DFT results

Sc2Zr5Ir3 (space group P4/mbm) was studied in DFT (r2SCAN), where its density equals 8.85 g/cm³, its energy above competing phases equals 59 meV/atom, its cohesive energy equals 6.46 eV/atom and its states at Fermi level equals 0.75 per eV per atom.